Computed values

1. isolated neutral Ca–Bi diatomic system, Ca → Bi (at rest), vs. E_lab, classical scattering on the repulsive part of V(r), lowest state found: scalar-relativistic r2SCAN (remark: not checked against measurements) Sn(E = 119 eV) 167 eV Å², Sn(E = 358 eV) 301 eV Å², Sn(E = 1192 eV) 527 eV Å², Sn(E = 3575 eV) 819 eV Å²
2. isolated neutral N–Cd diatomic system, Cd → N (at rest), vs. E_lab, classical scattering on the repulsive part of V(r), lowest state found: scalar-relativistic r2SCAN (remark: not checked against measurements) Sn(E = 903 eV) 488 eV Å², Sn(E = 2708 eV) 851 eV Å², Sn(E = 9026 eV) 1420 eV Å², Sn(E = 27077 eV) 1900 eV Å²
3. isolated neutral In–Bi diatomic system, Bi → In (at rest), vs. E_lab, classical scattering on the repulsive part of V(r), lowest state found: scalar-relativistic r2SCAN (remark: not checked against measurements) Sn(E = 282 eV) 760 eV Å², Sn(E = 846 eV) 1520 eV Å², Sn(E = 2820 eV) 2960 eV Å², Sn(E = 8460 eV) 4970 eV Å²
4. isolated neutral Be–Cl diatomic system, Be → Cl (at rest), vs. E_lab, classical scattering on the repulsive part of V(r), lowest state found: scalar-relativistic r2SCAN (remark: not checked against measurements) Sn(E = 125 eV) 73.4 eV Å², Sn(E = 376 eV) 102 eV Å², Sn(E = 1254 eV) 132 eV Å², Sn(E = 3763 eV) 134 eV Å²